Calculated properties

## In2AlN3 (Cmc2_1), under biaxial strain of +2.25% in the (100) plane
PBE+D4 results
CBM effective mass: 0.09 m_e